First-principles data

Compound, Functional, Remark, Result
a-Y0.6Hf0.4O1.7 gate dielectric on GaN, r²SCAN with hybrid band edges, a learned potential made the glass, ΔE_v (semiconductor relative to the insulator) 1.146 eV
TiB2/Ge(111) Schottky junction, r²SCAN with HSE06 band edges, this method failed its lab check, Φ_Bn 0.72 eV; Φ_Bp -0.07 eV
Y/4H-SiC(0001) Schottky junction, r²SCAN with HSE06 band edges, this method failed its lab check, Φ_Bn 0.88 eV; Φ_Bp 2.25 eV
PtSe2(0001) on AlGaAs2(112) [zincblende (110)], r²SCAN+rVV10 with HSE06 band edges, this method failed a lab check: a barrier's change between two metals on one substrate, Φ_Bn 1.10 eV; Φ_Bp 0.65 eV
Ga on GaP(001), r2SCAN meta-GGA, -, interface energy E_int 0.77 J/m²
ZnTiO3(0001) covered by RuAl(110), r²SCAN+rVV10 with HSE06 band edges, -, Φ_Bn 1.72 eV
Nb2O5(001)/SrH2(001), r²SCAN+rVV10, -, ideal work of separation 1.01 J/m²; closest atomic contact across the interface 1.84 Å; interface dipole (ID) 1.91 eV
CaZrO3(010)/GaP(110) heterointerface, r²SCAN+rVV10 with HSE06 band edges, -, ΔE_v (film relative to the substrate) -3.13 eV; ΔE_c (film relative to the substrate) 0.29 eV
amorphous Si0.6Nb0.4O2.2 on InP, r²SCAN with hybrid band edges, a learned potential made the glass; this method failed its lab check, ΔE_c (insulator relative to the semiconductor) 1.752 eV; ΔE_v (semiconductor relative to the insulator) 3.585 eV
Pa-3 CoS2(100) on Pnma Sb2S3(100), r²SCAN+rVV10, this method failed a lab check: work of separation, ideal work of separation 0.29 J/m²
Ti5Sn3 on InGaP2(001), r²SCAN with HSE06 band edges, this method failed its lab check, Φ_Bn 0.90 eV; Φ_Bp 0.83 eV
GdNbO4(110)/SrTe(100) heterointerface, r²SCAN+rVV10 with HSE06 band edges, 4f levels left out, ΔE_v (film relative to the substrate) -2.68 eV; ΔE_c (film relative to the substrate) 0.31 eV
W(110) on HfN(001) (rock salt structure), r²SCAN+rVV10, -, ideal work of separation 3.93 J/m²; adhesion work (no more than twice the surface energy of the metal) 3.93 J/m²; Young contact angle θ_Y 90 °; equilibrium interface separation d_eq 2.34 Å
Pt(110)–1L PbI2 interface, r²SCAN+rVV10, the sheet didn't stay whole, ideal work of separation (unrelaxed) 1.352 J/m²; interfacial separation d_int 2.462 Å; WF of the contact 5.426 eV; shift of the vacuum level caused by the 2D overlayer -0.598 eV
PtSe2(0001) on SnO2(100), r²SCAN+rVV10 with HSE06 band edges, this method failed a lab check: a barrier's change between two metals on one substrate, Φ_Bn -0.25 eV; Φ_Bp 3.11 eV
Rh(W) alloy at 600 K, r2SCAN meta-GGA, -, segregation free energy at grain boundaries (ΔF_seg) -0.170 eV; segregation energy at the most favorable site -0.182 eV; volume change per solute atom 1.832 Å^3
CrB4(001)/cubic CdSe(110), r²SCAN+rVV10, -, closest atomic contact across the interface 2.08 Å; interface dipole (ID) 0.13 eV
Mo2C(101)/tetragonal ZrO2(101), r²SCAN+rVV10, -, closest atomic contact across the interface 2.09 Å; interface dipole (ID) -0.24 eV
trigonal La2O3(0001)/Cu(111), r²SCAN+rVV10, this method missed its lab check, "film material's bulk k-value (static, out-of-plane) 24.9; high-frequency relative permittivity ε_∞ of the film's bulk crystal along the interface normal 4.42"
InTaO4(−111) covered by Pd(111), r²SCAN+rVV10 with HSE06 band edges, -, Φ_Bn 2.51 eV
TiGa3(112)/ZnPdF6(01-12), r²SCAN+rVV10, this method failed a lab check: work of separation, ideal work of separation 3.12 J/m²
"LaxY1−xAlO3 (x = 0.5)/BiAlO3 heterojunction, strained to BiAlO3 (001)", a dielectric-dependent hybrid with spin–orbit coupling, this method failed a lab check: barrier for electrons, ΔE_c (second layer relative to the first layer) -2.392 eV
ZrOs2 on AlGaSb2(001), r2SCAN meta-GGA, -, interface energy E_int 0.81 J/m²
CoSi2(111)/tetragonal ZrO2(101), r²SCAN+rVV10, this method failed a lab check: work of separation, ideal work of separation 1.87 J/m²
VTc(110)/RbSmS2(10-14), r²SCAN+rVV10, this method failed a lab check: work of separation, ideal work of separation 1.54 J/m²
Cmcm CrB(010) on Pm-3m SrTiO3(100), r²SCAN+rVV10 with HSE06 band edges, this method failed a lab check: a barrier's change between two metals on one substrate, Φ_Bn 0.58 eV; Φ_Bp 2.75 eV
Ba3W2O9(11-20)/TiO2(100) [P42/mnm], r²SCAN+rVV10, -, ideal work of separation 0.67 J/m²; closest atomic contact across the interface 1.75 Å; interface dipole (ID) -2.29 eV
BaF2(110) covered by Pt(111), r²SCAN+rVV10, this method failed a lab check: a work of adhesion's change between two substrates, ideal work of separation 0.48 J/m²; adhesion work (no more than twice the surface energy of the metal) 0.48 J/m²; Young contact angle θ_Y 140 °
a-Si0.7B0.3O0.41N0.96 gate dielectric on 4H-SiC, r²SCAN with hybrid band edges, a learned potential made the glass, ΔE_v (semiconductor relative to the insulator) 0.428 eV
"largely disordered AuCr on top of a-HfO2, interfacial oxygen 2 nm⁻²", r2SCAN meta-GGA, a learned potential made the glass, separated-electrode WF 4.719 eV; work of separation W_sep without relaxation 2.474 J/m²
MoSSe/MoxW1−xTe2 (x = 0.75) vdW heterojunction, r²SCAN+rVV10 with HSE06 band edges, -, ΔE_c (top layer relative to the bottom layer) 0.055 eV
amorphous Hf0.7Ge0.3O2 on GaN, r2SCAN meta-GGA, a learned potential made the glass, volumetric mass density of the gate dielectric 7.316 g/cc; high-frequency dielectric constant of the insulator 3.675